Computed values

Within r²SCAN, an O atom (bonded to 3 In and 1 Zn at 1.96 to 2.34 Å) in amorphous InGaZnO4 (cooled at 270 K/ps) (defect-free, quenched sample 1) (remark: such values missed their lab check; a learned potential made the glass) is found to have a C_Q(¹⁷O) of -3.48 MHz and a η$_Q$ of 0.49.